First-principles data

HSE06 gives Hf<sub>3</sub>Zr<sub>3</sub>W<sub>4</sub>N<sub>6</sub>S<sub>8</sub>Br<sub>4</sub>F<sub>2</sub> in P3, #143 a computed band gap of 1.93 eV.